Simulation summary

At the r2SCAN+rVV10 level, a single Os adatom on bare MgO(100) (remark: functionals disagree on its spin) shows a distance to the nearest O atom (at the easiest hop's saddle) of 2.44 Å, a height above the clean surface's outermost atom (at the easiest hop's saddle) of 2.02 Å, a Bader charge (at the easiest hop's saddle) of -0.22 e and a magnitude of its Hirshfeld spin moment (at the easiest hop's saddle) of 3.65 μB.